DFT results

Ta4NiBe (I422) / r²SCAN / shear modulus: 95.2 GPa / Young's modulus: 249 GPa
monoclinic ordered K<sub>0.5</sub>Na<sub>0.5</sub>MnO<sub>2</sub> (P2<sub>1</sub>/m) / r2SCAN+U+rVV10 / formation energy: -1.99 eV/atom
tetragonal TiAu<sub>4</sub>ZnGa<sub>2</sub> (P4/mmm) / r²SCAN / formation energy: -0.23 eV/atom
CsSnIO6 (Imma) / r²SCAN / magnetic moment: 0.00 μB/atom
orthorhombic SrMgSiO<sub>4</sub> (Pnma) / r²SCAN / formation energy: -3.14 eV/atom
orthorhombic Lu<sub>3</sub>Pt<sub>5</sub>Al<sub>6</sub> (Immm), temperature: 1600 / PET-MAD, by classical dynamics at 300 K / linear thermal expansion at 300 K in dynamics under a universal potential: 13.3 10⁻⁶/K
orthorhombic SrRh<sub>2</sub>Cu<sub>3</sub> (Cmmm) / r²SCAN / formation energy: -0.14 eV/atom
Li2FeN2 (Ibam), no spin / r²SCAN / formation energy: -0.34 eV/atom
orthorhombic CuBe<sub>2</sub>AlSe<sub>4</sub> (P222<sub>1</sub>) / HSE06 / formation energy: -0.84 eV/atom
cubic Ce<sub>2</sub>AlCrO<sub>6</sub> (Fm-3m) / r²SCAN / largest atomic moment: 2.30 μB / magnetisation: 0.11 T / lead of parallel spins over the best other order: -21 meV per magnetic atom
tetragonal Zr<sub>4</sub>CoNi (I422) / r²SCAN / density: 7.28 g/cm³ / energy above competing phases: 32 meV/atom / cohesive energy: 5.58 eV/atom / states at Fermi level: 1.03 per eV per atom
cubic Re<sub>2</sub>Co<sub>21</sub>B<sub>6</sub> (Fm-3m) / r²SCAN / density: 9.95 g/cm³ / energy above competing phases: 34 meV/atom / cohesive energy: 5.32 eV/atom / states at Fermi level: 0.95 per eV per atom
Na2TiS3 (C2/m) / DD-r2SCANH / theoretical band gap: 2.19 eV
orthorhombic CuMg<sub>2</sub>CrSe<sub>4</sub> (Cmmm) / r2SCAN+rVV10 / formation energy: -0.95 eV/atom
rhombohedral LiAuF<sub>2</sub> (R-3m) / HSE06 / theoretical band gap: 2.17 eV
tetragonal BeP<sub>2</sub>O<sub>4</sub>F<sub>4</sub> (I-42d) / HSE06 / theoretical band gap: 8.30 eV